Computed values

[HSE06] LuBi(BO3)2 (No. 148): calculated energy gap = 5.25 eV
[r2SCAN] Cu2Zn (No. 71): calculated energy gap = 0.00 eV
[an optimally tuned hybrid with spin-orbit coupling] LiScSe2 (No. 166): calculated energy gap = 2.27 eV
[r2SCAN+rVV10] Sc3Ni2PtBi3 (No. 119): calculated energy gap = 0.23 eV